First-principles data

[vdW-DF3-opt2] Hf-Ni-Cu-Al compound Hf2NiCu3Al2 in P3m1, Zr_{Hf} defect (14-fold site), 1-in-8 replacement: density of states within about 0.4 eV of the Fermi level = 0.448 states/eV per atom